Calculated properties

free pair of neutral lithium and molybdenum atoms, lowest-lying state found, unrestricted orbitals by scalar-relativistic r²SCAN → net unpaired electron count at an internuclear distance of 0.8 Å 1, net unpaired electron count at an internuclear distance of 0.9 Å 1, net unpaired electron count at an internuclear distance of 1 Å 1, net unpaired electron count at an internuclear distance of 1.1 Å 3, net unpaired electron count at an internuclear distance of 1.2 Å 3, net unpaired electron count at an internuclear distance of 1.3 Å 3
free pair of neutral selenium and cesium atoms, lowest-lying state found, unrestricted orbitals by scalar-relativistic r²SCAN → net unpaired electron count at an internuclear distance of 0.7 Å 1, net unpaired electron count at an internuclear distance of 0.8 Å 1, net unpaired electron count at an internuclear distance of 0.9 Å 1, net unpaired electron count at an internuclear distance of 1 Å 1, net unpaired electron count at an internuclear distance of 1.1 Å 1, net unpaired electron count at an internuclear distance of 1.2 Å 1
free pair of neutral calcium and tungsten atoms, lowest-lying state found, unrestricted orbitals by scalar-relativistic CCSD(T) (remark: unlike r2SCAN's) → net unpaired electron count at an internuclear distance of 1.4 Å 2, net unpaired electron count at an internuclear distance of 1.5 Å 2, net unpaired electron count at an internuclear distance of 1.6 Å 2, net unpaired electron count at an internuclear distance of 1.8 Å 2, net unpaired electron count at an internuclear distance of 2.2 Å 6
free pair of neutral yttrium and indium atoms, lowest-lying state found, unrestricted orbitals by scalar-relativistic r²SCAN → net unpaired electron count at an internuclear distance of 0.3 Å 4, net unpaired electron count at an internuclear distance of 0.35 Å 4, net unpaired electron count at an internuclear distance of 0.4 Å 2, net unpaired electron count at an internuclear distance of 0.45 Å 2, net unpaired electron count at an internuclear distance of 0.5 Å 4, net unpaired electron count at an internuclear distance of 0.6 Å 4
free pair of neutral arsenic and palladium atoms, lowest-lying state found, unrestricted orbitals by scalar-relativistic r²SCAN → net unpaired electron count at an internuclear distance of 0.8 Å 1, net unpaired electron count at an internuclear distance of 0.9 Å 1, net unpaired electron count at an internuclear distance of 1 Å 3, net unpaired electron count at an internuclear distance of 1.1 Å 3, net unpaired electron count at an internuclear distance of 1.2 Å 3, net unpaired electron count at an internuclear distance of 1.3 Å 3
free pair of neutral phosphorus and lanthanum atoms, lowest-lying state found, unrestricted orbitals by scalar-relativistic Hartree-Fock (remark: unlike r2SCAN's) → net unpaired electron count at an internuclear distance of 0.3 Å 4, net unpaired electron count at an internuclear distance of 0.45 Å 2, net unpaired electron count at an internuclear distance of 1.5 Å 2, net unpaired electron count at an internuclear distance of 1.6 Å 2, net unpaired electron count at an internuclear distance of 2.2 Å 2
an isolated pair of neutral Mg and Ir atoms, lowest electronic state found, spin-unrestricted by scalar-relativistic Hartree-Fock (remark: unlike r2SCAN's) → net unpaired electron count at an internuclear distance of 0.7 Å 5, net unpaired electron count at an internuclear distance of 1.5 Å 3, net unpaired electron count at an internuclear distance of 1.6 Å 3, net unpaired electron count at an internuclear distance of 1.8 Å 3, net unpaired electron count at an internuclear distance of 2 Å 3
free pair of neutral niobium and mercury atoms, lowest-lying state found, unrestricted orbitals by scalar-relativistic ωB97M-V (remark: unlike r2SCAN's) → net unpaired electron count at an internuclear distance of 0.4 Å 3, net unpaired electron count at an internuclear distance of 0.9 Å 3, net unpaired electron count at an internuclear distance of 1 Å 3
free pair of neutral argon and zirconium atoms, lowest-lying state found, unrestricted orbitals by scalar-relativistic PBE0 (remark: unlike r2SCAN's) → net unpaired electron count at an internuclear distance of 1 Å 0.00, net unpaired electron count at an internuclear distance of 1.2 Å 2, net unpaired electron count at an internuclear distance of 1.3 Å 2, net unpaired electron count at an internuclear distance of 1.4 Å 2, net unpaired electron count at an internuclear distance of 1.5 Å 2
free pair of neutral boron and lutetium atoms, lowest-lying state found, unrestricted orbitals by scalar-relativistic CCSD(T) (remark: unlike r2SCAN's) → net unpaired electron count at an internuclear distance of 0.2 Å 2
free pair of neutral chlorine and argon atoms, lowest-lying state found, unrestricted orbitals by scalar-relativistic r²SCAN → net unpaired electron count at an internuclear distance of 0.15 Å 3, net unpaired electron count at an internuclear distance of 0.2 Å 3, net unpaired electron count at an internuclear distance of 0.25 Å 3, net unpaired electron count at an internuclear distance of 0.3 Å 3, net unpaired electron count at an internuclear distance of 0.35 Å 1, net unpaired electron count at an internuclear distance of 0.4 Å 1
free pair of neutral boron and neon atoms, lowest-lying state found, unrestricted orbitals by scalar-relativistic ωB97M-V (remark: unlike r2SCAN's) → net unpaired electron count at an internuclear distance of 0.05 Å 1, net unpaired electron count at an internuclear distance of 0.15 Å 1, net unpaired electron count at an internuclear distance of 0.35 Å 1
free pair of neutral lithium and tellurium atoms, lowest-lying state found, unrestricted orbitals by scalar-relativistic r²SCAN → net unpaired electron count at an internuclear distance of 1.4 Å 1, net unpaired electron count at an internuclear distance of 1.5 Å 1, net unpaired electron count at an internuclear distance of 1.6 Å 1, net unpaired electron count at an internuclear distance of 1.8 Å 1, net unpaired electron count at an internuclear distance of 2 Å 1
an isolated pair of neutral Ti and Sr atoms, lowest electronic state found, spin-unrestricted by scalar-relativistic MP2 (remark: unlike r2SCAN's) → net unpaired electron count at an internuclear distance of 1.8 Å 0.00, net unpaired electron count at an internuclear distance of 2 Å 0.00
an isolated pair of neutral Na and Nb atoms, lowest electronic state found, spin-unrestricted by scalar-relativistic r²SCAN → net unpaired electron count at an internuclear distance of 0.2 Å 2, net unpaired electron count at an internuclear distance of 0.25 Å 2, net unpaired electron count at an internuclear distance of 0.3 Å 2, net unpaired electron count at an internuclear distance of 0.35 Å 2, net unpaired electron count at an internuclear distance of 0.4 Å 2, net unpaired electron count at an internuclear distance of 0.45 Å 2
free pair of neutral titanium and vanadium atoms, lowest-lying state found, unrestricted orbitals by scalar-relativistic Hartree-Fock (remark: unlike r2SCAN's) → net unpaired electron count at an internuclear distance of 1.8 Å 1
an isolated pair of neutral Te and Pb atoms, lowest electronic state found, spin-unrestricted by scalar-relativistic r²SCAN → net unpaired electron count at an internuclear distance of 1.6 Å 0.00, net unpaired electron count at an internuclear distance of 1.8 Å 0.00, net unpaired electron count at an internuclear distance of 2 Å 0.00, net unpaired electron count at an internuclear distance of 2.2 Å 0.00, net unpaired electron count at an internuclear distance of 2.4 Å 0.00
an isolated pair of neutral Na and Sc atoms, lowest electronic state found, spin-unrestricted by scalar-relativistic Hartree-Fock (remark: unlike r2SCAN's) → net unpaired electron count at an internuclear distance of 0.2 Å 2, net unpaired electron count at an internuclear distance of 0.6 Å 4, net unpaired electron count at an internuclear distance of 0.7 Å 4, net unpaired electron count at an internuclear distance of 0.8 Å 4, net unpaired electron count at an internuclear distance of 1 Å 2, net unpaired electron count at an internuclear distance of 1.1 Å 2
free pair of neutral fluorine and yttrium atoms, lowest-lying state found, unrestricted orbitals by scalar-relativistic r²SCAN → net unpaired electron count at an internuclear distance of 1.1 Å 0.00, net unpaired electron count at an internuclear distance of 1.2 Å 0.00, net unpaired electron count at an internuclear distance of 1.3 Å 0.00, net unpaired electron count at an internuclear distance of 1.4 Å 0.00, net unpaired electron count at an internuclear distance of 1.5 Å 0.00, net unpaired electron count at an internuclear distance of 1.6 Å 0.00
free pair of neutral tellurium and lutetium atoms, lowest-lying state found, unrestricted orbitals by scalar-relativistic MP2 (remark: unlike r2SCAN's) → net unpaired electron count at an internuclear distance of 1 Å 1, net unpaired electron count at an internuclear distance of 1.3 Å 1
free pair of neutral selenium and hafnium atoms, lowest-lying state found, unrestricted orbitals by scalar-relativistic Hartree-Fock (remark: unlike r2SCAN's) → net unpaired electron count at an internuclear distance of 1.1 Å 4, net unpaired electron count at an internuclear distance of 1.4 Å 4
free pair of neutral sulfur and arsenic atoms, lowest-lying state found, unrestricted orbitals by scalar-relativistic r²SCAN → net unpaired electron count at an internuclear distance of 1.8 Å 1, net unpaired electron count at an internuclear distance of 2 Å 1
an isolated pair of neutral P and Nb atoms, lowest electronic state found, spin-unrestricted by scalar-relativistic r²SCAN → net unpaired electron count at an internuclear distance of 0.2 Å 0.00, net unpaired electron count at an internuclear distance of 0.25 Å 2, net unpaired electron count at an internuclear distance of 0.3 Å 2, net unpaired electron count at an internuclear distance of 0.35 Å 2, net unpaired electron count at an internuclear distance of 0.4 Å 2, net unpaired electron count at an internuclear distance of 0.45 Å 0.00
free pair of neutral selenium and cadmium atoms, lowest-lying state found, unrestricted orbitals by scalar-relativistic r²SCAN → net unpaired electron count at an internuclear distance of 1 Å 0.00, net unpaired electron count at an internuclear distance of 1.1 Å 0.00, net unpaired electron count at an internuclear distance of 1.2 Å 0.00, net unpaired electron count at an internuclear distance of 1.3 Å 0.00, net unpaired electron count at an internuclear distance of 1.4 Å 0.00, net unpaired electron count at an internuclear distance of 1.5 Å 0.00